At the PET-OMat-S (machine-learned potential) level, the point defect Ge_Co in hcp cobalt metal [P63/mmc] (1 in 36) shows a substitutional energy of -0.33 eV. According to vdW-DF2, the point defect In_Ga (8-fold site) in Ga2LaSr [P-1] (1 in 16) (remark: doubtful: it includes the strain energy of another functional's geometry) has a substitutional energy of 0.22 eV. According to PBEsol, the point defect W_Mo in PdMoTi2 [P4/mmm] (1 in 8) has a substitutional energy of 0.29 eV. At the vdW-DF2 level, Cd substituting for Ga in Ba2InGaO5 [Ima2] (1 in 4) (remark: doubtful: it includes the strain energy of another functional's geometry) shows a substitutional energy of 3.44 eV. At the LDA level, C substituting for N (next to 3 Hf and 3 Sc) in Sc2HfN3 [P-3m1] (1 in 12) (remark: doubtful: it includes the strain energy of another functional's geometry) shows a substitutional energy of 2.90 eV. According to SCAN+rVV10, the point defect Se_Si in chalcopyrite zinc silicon diphosphide (1 in 8) (remark: doubtful: it includes the strain energy of another functional's geometry) has a substitutional energy of 3.26 eV. According to vdW-DF3-opt2, the point defect Hf_V in MoVNb2 [F-43m] (1 in 8) has a substitutional energy of 0.30 eV. At the AM05 level, the point defect Au_Pd in Cu3Au-type Cu3Pd (1 in 8) (remark: doubtful: it includes the strain energy of another functional's geometry) shows a substitutional energy of 0.10 eV.